Simulation summary

Lu3Pd5 (Cmcm), (113) surface by r²SCAN+rVV10 => surface energy 1.66 J/m²